According to r2SCAN, CuCd2InS4 [Pmn21] has a bulk modulus of 66 GPa.

According to BEEF-vdW, GdCoGa2 [Cmmm] (remark: the magnetic order is undecided) has a net moment of 0.0 μB per atom.

At the r2SCAN+rVV10 level, P4O6 [I-43m] shows a depth of the self-trapped hole's level of 1.83 eV and a hole self-trapping energy of 0.776 eV.

At the r2SCAN+rVV10 level, YIn2S4 [R-3m] shows a calculated band gap of 0.0 eV.

According to r2SCAN, ZrN [P63/mmc] has a net moment of 0.0 μB per atom.

At the r2SCAN level, Y3In5S12 [P21/m] shows an electronic permittivity by r2SCAN of 7.01.

At the the study of a defect (r2SCAN, against HSE06's band edges) level, Na_Cd in Ag2CdSiSe2S2 [C2] shows a defect's formation energy in mid-gap, under the growth that favours it of 0.28 eV.

According to r2SCAN, SrGa2(10-11) [P6/mmm] (remark: on (10−11), N next to Sr, H to Ga and Sr) has a barrier to splitting adsorbed NH3 in r2SCAN of 1.03 eV, a barrier to splitting gaseous NH3 in r2SCAN of 0.32 eV and a transition-state energy for splitting NH3 in r2SCAN of 0.322 eV.